DFT results

| compound | space group | theory | result |
|---|---|---|---|
| Ag3Mg2In3S8 | R-3m | DFT-r2SCAN | density 5.20 g cm⁻³; decomposition energy (negative if stable) 51 meV/atom; crystal binding energy relative to isolated atoms 3.48 eV/atom |
| Zn7CoTe8 | Pmm2 | r2SCAN+rVV10 | density 5.73 g cm⁻³; decomposition energy (negative if stable) 26 meV/atom; crystal binding energy relative to isolated atoms 2.76 eV/atom |
| triclinic W2KSbO8 | P1 | DFT-r2SCAN | density 5.83 g cm⁻³; decomposition energy (negative if stable) 49 meV/atom; crystal binding energy relative to isolated atoms 5.63 eV/atom |
| rhombohedral TaSi2N4 | R3m | DFT-r2SCAN | density 6.35 g cm⁻³; decomposition energy (negative if stable) 109 meV/atom; crystal binding energy relative to isolated atoms 6.39 eV/atom; DOS at the Fermi level 0.18 per eV per atom |
| cubic TiCu3Te4 | P-43m | r2SCAN+rVV10 | density 6.22 g cm⁻³; decomposition energy (negative if stable) 8 meV/atom; crystal binding energy relative to isolated atoms 3.77 eV/atom; DOS at the Fermi level 0.85 per eV per atom |
| LiIn3Se4 | Pm-3m | DFT-r2SCAN | density 5.95 g cm⁻³; decomposition energy (negative if stable) 97 meV/atom; crystal binding energy relative to isolated atoms 3.13 eV/atom; DOS at the Fermi level 0.21 per eV per atom |
| triclinic Mo3WBi12Te2O36 | P1 | DFT-PBEsol | density 8.70 g cm⁻³ |
| monoclinic Mo3TiCs2O12 | C2 | DFT-r2SCAN | density 3.69 g cm⁻³; decomposition energy (negative if stable) 24 meV/atom; crystal binding energy relative to isolated atoms 5.55 eV/atom |
| MgHfIr2 | Fm-3m | DFT-r2SCAN | density 15.25 g cm⁻³; decomposition energy (negative if stable) -87 meV/atom; crystal binding energy relative to isolated atoms 6.49 eV/atom; DOS at the Fermi level 0.05 per eV per atom |
| triclinic Be2Sr8GeSi5B4O28 | P1 | DFT-r2SCAN | density 4.03 g cm⁻³; decomposition energy (negative if stable) 22 meV/atom; crystal binding energy relative to isolated atoms 6.25 eV/atom |
| YAu2Al | Fm-3m | DFT-r2SCAN | density 10.83 g cm⁻³; decomposition energy (negative if stable) 97 meV/atom; crystal binding energy relative to isolated atoms 4.37 eV/atom; DOS at the Fermi level 0.40 per eV per atom |
| HgCd2SeS2 | I-4m2 | r2SCAN+rVV10 | density 5.98 g cm⁻³; decomposition energy (negative if stable) 44 meV/atom; crystal binding energy relative to isolated atoms 2.61 eV/atom |